First-principles data

r2SCAN predicts that orthorhombic beryllium silicon nitride (space group Pna2$_1$, #33) (at 10 GPa) has a first-shell Be bond distance (max.) of 1.751 angstrom and a volume strain ε$_V$ of -3.858 %.